[hybrid DFT (HSE06)] intermetallic CaPdAg4 [No. 216], +0.5% biaxial strain in the (111) plane: calculated band-gap energy = 0.0 eV
[hybrid DFT (HSE06)] Zr4CoAg [P4/mmm]: lowest Γ-point phonon frequency excluding acoustic modes (imaginary reported as negative) = 81.16 cm-1